DFT results

formula	symmetry	system	theory	remark	result
Ta2AlC	P6_3/mmc	Li diffusing interstitially	r²SCAN	-	magnetic moment of Li (at the transition state) 0 μB; relaxation volume (at the transition state) 9.5 Å³; shortest Li-Al distance (at the transition state) 2.16 Å; shortest Li-Ta distance (at the transition state) 2.57 Å
monoclinic zirconium dioxide	P2_1/c	pair made of a Si dopant on a Zr site and an Y dopant on a Zr site, charge state -1, C1 symmetry	r²SCAN	-	mean distance from Si to 4 O neighbours (for the defect's Si) 1.656 Å; net spin moment 0 μB
pristine RuAl(110)	-	surface Ru atom (bonded to H, 6 Al and 4 Ru, and to C of the adsorbate; 0.1 Å above the adsorbate-free surface's top heavy atom) beside intact adsorbed CoCp2, adsorbed at an areal density of 1.00/nm²	PBEsol ΔSCF on r2SCAN+rVV10 geometries	its lab check passed, but had no case like this; partly dissociated, with a bond stretched by over 18%; may be in another magnetic state; at best metastable, as a reacted form is lower	core-level Ru 3d5/2 binding-energy shift (relative to the substrate's own line) 0.20 eV
near-interface Si dangling bond with one Ge and two Si back-bonds under HfO2/SiO2 on Si-strained Si0.5Ge0.5(001)	-	0.6 Å into the Si0.5Ge0.5 from interface 4, the lower (001) face of Si0.5Ge0.5 against SiO2, total charge +1, reaction: Si-H + H on an anion → bare Si + H2	HISS + transition-state theory with a kT/h prefactor	one path at one site in one model; the same calculation in HSE06 missed its lab check	log10 of the zero-point-corrected reverse rate per second (at 125 °C) 8.6; log10 of the zero-point-corrected reverse rate per second (at 400 °C) 10.6
hydroxyl-covered (0001) face of alpha-Al2O3 with 15.3 bridged OH groups/nm²	-	band of the C-C stretch of CH2 bonded to C and Ru (mixed with the umbrella of CH3 bonded to C; scissor of CH2 bonded to C and Ru; the higher in wavenumber of 2 such; one mode per cell) at the reacting site after the step Ru(dmbd)(CO)3 → Ru(dmbd)(CO)2* + CO (dmbd = 2,3-dimethylbutadiene), 1.4 nm² surface cell	r2SCAN+rVV10	not checked against measurements; the product may have lower forms	infrared intensity (per cell, field normal to the surface) 0.0 km/mol
A-lanthana	-	Fe dopant on a La site, charge +2, spin 7/2, about Cs symmetry, nucleus: La with 7 O at 2.33 to 2.71 Å, 5.87 Å from the atom with the most spin, mean of 2 alike	DD-PBE0 on HSE06 geometries	hardly checked against measurements for such a metal; the isotropic part lacks core polarization	isotropic ¹³⁹La hyperfine coupling a 1.06 MHz; axial ¹³⁹La hyperfine coupling b (A∥ = a + 2b) 3.68 MHz
clean β2(2×4)-reconstructed InAs(001)	-	reaction AsH3(g) → AsH2* + H* (dissociative adsorption; AsH2 goes to the In atom and H to the As atom) at a threefold atom at the trench's edge and the dimer atom that it bears (bare In and bare As), 2.96 nm² supercell	HSE06-D3(BJ)//r2SCAN+rVV10	not checked against measurements	adsorption energy before reaction (negative if bound) -0.75 eV; reaction energy (from the separated reactants to the product) -1.05 eV
ruthenium	Fm-3m	shear plane (110), shear direction [1-10], remaining stresses zero	r²SCAN	past the first instability in r2SCAN	shortest Ru-Ru distance (among the unstrained crystal's neighbours, at the highest stress) 2.55 Å; longest Ru-Ru distance (among the unstrained crystal's neighbours, at the highest stress) 2.90 Å
CuCl (110)	-	ligand transfer Cl* + HCOOH → HCOO* + HCl, which hands HCOO to a top Cu atom (originally bonded to 3 Cl), 1.60 nm² supercell	ωB97M-V//r2SCAN+rVV10	r2SCAN+rVV10 missed its lab check on barriers; a lower path may exist; the whole slab distorted, so it may not be the real surface	activation barrier (from the adsorbed state) 1.40 eV; transition-state energy (relative to the separated reactants) 0.91 eV; reverse barrier (from the adsorbed products) 0.48 eV
NbI5 + SiH2Cl2 → Nb(SiHCl2)I4 + HI (silylation, gas phase)	-	-	ωB97X-D3(BJ)	an atom bridges the metal and another atom in the product	Nb-Si distance (new bond in the first product) 2.55 Å; Nb-Si Mayer bond order (new bond in the first product) 0.91; Hirshfeld charge on the Nb in the first product 0.39 e
HF-covered fluorinated anatase TiO2(001) (4.7 terminal F and 4.7 adsorbed HF per nm²)	-	1.28 nm² supercell	r2SCAN+rVV10	a rebuilt layer, which a real surface needn't reach	mean Bader charge (added F bonded to 2 Ti) -0.72 e; mean F-Ti bond length (added F bonded to 2 Ti) 1.951 Å
amorphous-phase InGaZnO4	-	Ga atom (with a share of the trapped electrons; neighbours O at 1.85, 1.93 and 1.94 Å; nearest metal Zn at 2.40 Å; 1.7 Å from the defect) at an O vacancy holding one H (charge -1; as H on metal; the missing O was bonded to 1 In, 1 Ga and 1 Zn; nearest metals Ga at 1.7 Å, Zn at 1.7 Å, In at 2.4 Å, Ga at 2.6 Å and In at 2.9 Å)	LAK ΔSCF on r2SCAN geometries	not checked against measurements; a learned potential made the glass; it may ionize in a larger cell; metals trap two of the electrons, and in HSE06 such forms are almost never as stable as charge +1; without the cell's charged background, about 0.2 eV higher per unit of positive charge	core-level Ga 2p binding-energy shift (relative to its element's mean in the defect-free film) -1.21 eV
Mg3CdTe4	P-43m	Er on Cd's site, an ordered alloy	r2SCAN+rVV10 with HSE06 band edges	this method missed its lab check	highest stable charge 1 e; lowest stable charge 0.00 e
cobalt aluminide	Pm-3m	shear plane (001), shear direction [100], remaining stresses zero	GGA-PBEsol	-	true shear stress (at 1.4% shear strain) 2.13 GPa; true shear stress (at 3.5% shear strain) 5.31 GPa; true shear stress (at 7% shear strain) 10.4 GPa; true shear stress (at 10.5% shear strain) 15.2 GPa; true shear stress (at 14% shear strain) 19.4 GPa; true shear stress (at 17.5% shear strain) 23.0 GPa
hexafluorobutadiene adsorbed on 4H-SiC(0001), with one H on each top Si atom	-	adsorbed as the whole molecule, 1.02 per square nanometre	r2SCAN+rVV10	-	deformation energy of the surface 0.00 eV; deformation energy of the adsorbate 0.06 eV; interaction energy of the deformed adsorbate and surface -0.41 eV; nonlocal dispersion term of the adsorption energy -0.31 eV
tantalum disilicide	P6_222	freestanding 0.66-nm-thick (0001)-oriented thin film, number of atomic layers N = 3	r²SCAN	not checked against measurements	excess energy over the bulk crystal (0 K) 0.682 eV/atom; excess energy per nominal surface area (0 K) 2.48 J/m²
V_O–N complex near the a-Al2O3/a-InGaZnO4 interface	-	d_int = 0.7 Å (in a-InGaZnO4, from interface #2)	r²SCAN	one site in one model; one charge is only metastable; the glass itself may hold the carrier; the passivant doesn't stay bonded at the defect; includes a wider rearrangement of the stack; an unsure charge correction; the same calculation in HSE06 missed its lab check	transition level above valence band of amorphous InGaZnO4 (+4/+3) 1.67 eV
AlN(10-10), with one F on each top Al and one H on each top N	-	surface F atom (bonded to Al, and to Mo of the adsorbate; level with the adsorbate-free surface's top heavy atom; one of 2 alike) beside intact adsorbed MoO2Cl2, coverage 1.08 per nm²	HSE06 ΔSCF on r2SCAN+rVV10 geometries	its lab check passed, but had no case like this	core-level F 1s binding energy (from the vacuum level of the adsorbate-free surface, calibrated to one measured line) 691.95 eV
first transition state in the aqueous cleavage of the B-O bond of B(OH)F-OSi(OH)3 (a cluster model of borosilicate glass) by HO2⁻ (keeping its O-O bond)	-	3 further explicit waters, etchant at 1 mol/L, associative path; at this point: B-O forms and H transfer	ωB97M-V/SMD//B3LYP-D4	-	B-O Wiberg bond order (bond to the leaving group) 0.93; intrinsic atomic orbital charge on the central B 0.97 e; intrinsic atomic orbital charge on the leaving O -0.90 e; B-O Wiberg bond order (forming bond) 0.29
hexagonal germania	-	pair made of a N dopant on an O site and a N dopant on an O site, energetically preferred configuration in each charge state	DD-r2SCAN	the pair may not be bound; its two charges lie on unlike sites or axes; not checked against measurements	transition level above valence band (0/-2) 5.55 eV; pressure coefficient of the transition level's height above the valence band (0/-2) 73 meV/GPa; pressure coefficient of the transition level's depth below the conduction band (0/-2) -26 meV/GPa
alpha-quartz silica	-	pair made of a Mg dopant on a Si site and a Mg dopant on a Si site, charge -1, spin 1/2, about C1 symmetry, nucleus: Mg with 4 O at 1.83 to 2.25 Å, part of the defect, 2.25 Å from the atom with the most spin	r2SCAN on HSE06 geometries	-	quadrupole coupling eQVzz/h of ²⁵Mg 18.7 MHz; net spin on the atom (in its Voronoi cell) -0.004 electrons
6-atom Nb cluster on bare CoSi2(111), ending in a Si-Co-Si trilayer	-	no reaction with the surface	RPBE	the same calculation in r2SCAN+rVV10 missed its lab check; a larger cell may hold a lower, longer shape; the flat form isn't level	energy of the heaped or upright form less the flat-lying form -0.23 eV
α-AlF3(01-12) carrying one AlF3 adspecies	-	reaction Al(NH2)* + F* + NH3(g) → Al(NH2)2* + HF(g) at the added Al atom (originally bonded to 5 F), 1.92 nm² supercell	HSE06-D3(BJ)//r2SCAN+rVV10	not checked against measurements	reaction energy of the ligand's uptake 0.33 eV
AuAl2	Fm-3m	free-standing 0.83 nm diameter [100] nanowire, 18 atoms per repeat, as Al12Au6, 300 K, current along the wire	PBEsol on rescaled r2SCAN geometries	not checked against measurements	ballistic conductance (Fermi level shifted by -0.2 eV) 3.72 G₀; ballistic conductance (Fermi level shifted by -0.1 eV) 3.83 G₀; ballistic conductance (Fermi level shifted by +0.1 eV) 5.08 G₀; ballistic conductance (Fermi level shifted by +0.2 eV) 6.47 G₀